Computed values

LAK with a full core hole on r2SCAN geometries gives an O atom (of a hydroxyl; neighbours Ga at 1.89 Å (which has 4 O), Ga at 1.89 Å (4 O); H at 1.005 Å; 1.0 Å from the defect) at interstitial H (charge +1; as a hydroxyl; nearest metals Ga at 2.4 Å, Zn at 2.6 Å, Ga at 2.6 Å, Ga at 3.1 Å and Zn at 3.1 Å) in non-crystalline InGaZnO4 (broadening = 1 eV, energy calibrated to expt. ZnO peak) (remark: not checked against measurements; a learned potential made the glass) a cross section at the 1st of 3 maxima in the O K-edge NEXAFS spectrum of 1.26 Mb, an oxygen K-edge photoabsorption cross section at peak 2 of 3 of 1.42 Mb and an O K-edge XANES peak cross-section (peak 3 of 3) of 0.37 Mb.